formula & symmetry & functional & volume [Å³/atom] \\
\hline
ZrPt$_{2}$Cu & I4/mmm & vdW-DF3-opt2 & 16 \\